Calculated properties

LAK on r2SCAN geometries run on amorphous InGaZnO4 of low density (5.24 g/cm³), O atom (bonded to 1 In and 2 Ga; 3.47 Å from the defect) at an O vacancy with one H 4.2 Å away (charge -1; as H on metal; the missing O was bonded to 2 In and 1 Zn; the metals nearest to the vacant site are In at 1.6 Å, In at 1.8 Å, Zn at 2.2 Å, Zn at 2.6 Å and In at 3.4 Å) (remark: such values missed their lab check; a learned potential made the glass; metals trap two of the electrons, and in HSE06 such forms are almost never as stable as charge +1) finished: quadrupole coupling C_Q of ¹⁷O = 4.20 MHz
r²SCAN run on amorphous In-Zn oxide (In:Zn = 1:3), O atom (bonded to 3 In and 1 Zn; 3.08 Å from the defect) at interstitial H (charge +1; as a hydroxyl; nearest metals Zn at 2.4 Å, Zn at 2.5 Å, In at 2.6 Å, In at 2.9 Å and Zn at 2.9 Å) (remark: such values missed their lab check; a learned potential made the glass; includes a lasting rearrangement of the glass) finished: quadrupole coupling C_Q of ¹⁷O = 2.37 MHz, field-gradient asymmetry η = 0.76